formula; system; theory; remark; result
pair of neutral In and Lu atoms in vacuum; lowest electronic state found, head-on collision, by centre-of-mass energy; scalar-relativistic LDA; not checked against measurements; "minimum internuclear distance at a collision energy of 1000 eV 0.726 angstrom; minimum internuclear distance at a collision energy of 3000 eV 0.535 angstrom"
pair of neutral Rh and Bi atoms in vacuum; lowest electronic state found, head-on collision, by centre-of-mass energy; scalar-relativistic PBE0; "not checked against measurements; lacks spin-orbit coupling, which matters here"; "minimum internuclear distance at a collision energy of 1 eV 2.001 angstrom; minimum internuclear distance at a collision energy of 3 eV 1.908 angstrom; minimum internuclear distance at a collision energy of 10 eV 1.743 angstrom; minimum internuclear distance at a collision energy of 30 eV 1.537 angstrom; minimum internuclear distance at a collision energy of 100 eV 1.269 angstrom"
pair of neutral Zn and Hf atoms in vacuum; lowest electronic state found, head-on collision, by centre-of-mass energy; scalar-relativistic LDA; "not checked against measurements; lacks spin-orbit coupling, which matters here"; "minimum internuclear distance at a collision energy of 1 eV 2.034 angstrom; minimum internuclear distance at a collision energy of 3 eV 1.875 angstrom; minimum internuclear distance at a collision energy of 10 eV 1.623 angstrom; minimum internuclear distance at a collision energy of 30 eV 1.361 angstrom; minimum internuclear distance at a collision energy of 100 eV 1.092 angstrom"
pair of neutral Ba and Hf atoms in vacuum; lowest electronic state found, head-on collision, by centre-of-mass energy; scalar-relativistic CCSD(T); "not checked against measurements; lacks spin-orbit coupling, which matters here"; "minimum internuclear distance at a collision energy of 1 eV 2.343 angstrom; minimum internuclear distance at a collision energy of 3 eV 2.141 angstrom; minimum internuclear distance at a collision energy of 10 eV 1.875 angstrom; minimum internuclear distance at a collision energy of 30 eV 1.593 angstrom; minimum internuclear distance at a collision energy of 100 eV 1.281 angstrom; minimum internuclear distance at a collision energy of 300 eV 1.010 angstrom"
an isolated pair of neutral P and Kr atoms; lowest electronic state found, head-on collision, by centre-of-mass energy; scalar-relativistic Hartree-Fock; not checked against measurements; "minimum internuclear distance at a collision energy of 1 eV 2.709 angstrom; minimum internuclear distance at a collision energy of 3 eV 2.251 angstrom; minimum internuclear distance at a collision energy of 10 eV 1.673 angstrom; minimum internuclear distance at a collision energy of 30 eV 1.358 angstrom; minimum internuclear distance at a collision energy of 100 eV 1.042 angstrom; minimum internuclear distance at a collision energy of 300 eV 0.753 angstrom"
an isolated pair of neutral Ni and Ru atoms; lowest electronic state found, head-on collision, by centre-of-mass energy; scalar-relativistic r2SCAN; not checked against measurements; "minimum internuclear distance at a collision energy of 1 eV 1.665 angstrom; minimum internuclear distance at a collision energy of 3 eV 1.594 angstrom; minimum internuclear distance at a collision energy of 10 eV 1.441 angstrom; minimum internuclear distance at a collision energy of 30 eV 1.250 angstrom; minimum internuclear distance at a collision energy of 100 eV 1.019 angstrom; minimum internuclear distance at a collision energy of 300 eV 0.807 angstrom"
pair of neutral Se and W atoms in vacuum; lowest electronic state found, head-on collision, by centre-of-mass energy; scalar-relativistic r2SCAN; "not checked against measurements; lacks spin-orbit coupling, which matters here"; "minimum internuclear distance at a collision energy of 1 eV 1.774 angstrom; minimum internuclear distance at a collision energy of 3 eV 1.717 angstrom; minimum internuclear distance at a collision energy of 10 eV 1.591 angstrom; minimum internuclear distance at a collision energy of 30 eV 1.406 angstrom; minimum internuclear distance at a collision energy of 100 eV 1.149 angstrom; minimum internuclear distance at a collision energy of 300 eV 0.908 angstrom"
pair of neutral C and Cd atoms in vacuum; lowest electronic state found, head-on collision, by centre-of-mass energy; scalar-relativistic r2SCAN; not checked against measurements; "minimum internuclear distance at a collision energy of 1 eV 1.650 angstrom; minimum internuclear distance at a collision energy of 3 eV 1.531 angstrom; minimum internuclear distance at a collision energy of 10 eV 1.325 angstrom; minimum internuclear distance at a collision energy of 30 eV 1.090 angstrom; minimum internuclear distance at a collision energy of 100 eV 0.830 angstrom; minimum internuclear distance at a collision energy of 300 eV 0.625 angstrom"